[r2SCAN+rVV10] clean Mo(110), B atom (in BCl; bonded to Cl, and to 4 Mo of the surface) of reacted BCl3 (split into BCl (on Mo) and 2 × Cl (on Mo)), areal coverage of 0.89 per square nanometer (remark: other products may be lower): B–Cl bond length = 1.77 Å, shortest B–Mo bond length to the surface = 2.19 Å, B-Mo bond length to surface (max) = 2.58 Å, perpendicular height above the outermost heavy atom of the adsorbate-free substrate = 1.5 Å